Calculated properties

With MACE-MPA-0 (machine-learned potential), we obtain for Ni2AgZn (P4/mmm) (remark: doubtful: it relaxed to a cell whose proportions differ from the given one's by over 8%) an elastic constant C44 of 83.80 GPa, a Poisson's ratio (Hill) of 0.336, a polycrystalline longitudinal elastic wave velocity vl of 4.596 km s⁻¹, a speed of sound (shear waves, polycrystal) of 2.287 km s⁻¹ and a θD from elastic constants of 323.2 K.